Computed values

| compound | space group | system | theory | remark | result |
|---|---|---|---|---|---|
| CaHfLa2O6 | R3 | Sb dopant on a Hf site (SbHf), 1 in 4 | r²SCAN | - | total spin magnetic moment of the cell 1 μB; largest on-site spin moment 0.179 μB |
| Si4Y3Zn2 | C2/m | - | GGA-PBEsol | - | mean density of states in a window of roughly ±0.2 eV centred on E_F 0.311 states/eV per atom; modulus of rigidity (Hill average) 73.52 GPa; Young's modulus (Voigt–Reuss–Hill average) 176.9 GPa; Poisson's ratio (Voigt–Reuss–Hill average) 0.203; longitudinal wave speed c_L in a polycrystal 6.243 km/s; polycrystalline shear wave velocity 3.811 km/s |
| In2Ti3 | R-3m | (0001) facet, 14.6 Å film | PET-OMat-S (machine-learned potential) | - | specific surface energy 1.65 J/m^2 |
| ordered In0.25Ga0.25Al0.5N | Amm2 | As dopant on a N site (AsN) (next to 2 Al and 2 Ga), 1 in 32 | LDA | doubtful: it includes the strain energy of another functional's geometry | substitution energy E_sub 3.03 eV |
| MgVO3 | Cmcm | Na substituting for Mg, 1 in 6 | HISS | doubtful: the result may owe much to the strain of another method's geometry | theoretical widest band gap in the vicinity of the Fermi level 2.347 eV; theoretical gap between the highest occupied and lowest unoccupied levels 2.347 eV |
| Au6Ba2PdSi | R-3m | (11-20) facet, 9.9 Å film | r2SCAN+SOC | - | theoretical E_gap 0.00 eV |
| AgLa2Si | P21/m | neutral Si interstitial (Si(i)), 32-atom cell | GGA-PBEsol | - | mean density of states in a window of roughly ±0.4 eV centred on E_F 0.914 states/eV per atom |
| C3GaTi4 MAX phase | - | - | vdW-DF2 | - | mean density of states in a window of roughly ±0.4 eV centred on E_F 0.281 states/eV per atom |
| Ca4Sr3 | - | (101) surface slab, about 9 Å thick ({710} on the underlying cubic axes), with Ba for the outermost Ca | rev-vdW-DF2 | - | work function Φ 2.43 eV |
| IrSn2 | Fm-3m | (311) surface, 7.7 Å film | PET-OMat-S (machine-learned potential) | - | specific surface energy 0.97 J/m^2 |
| PuCl3 | P63/m | (0001) surface, 8.3 Å film | LDA+U | - | specific surface energy 0.41 J/m^2 |
| SiTaV | P-62m | - | LDA | doubtful: it includes the strain energy of another functional's geometry | formation enthalpy -0.55 eV/atom |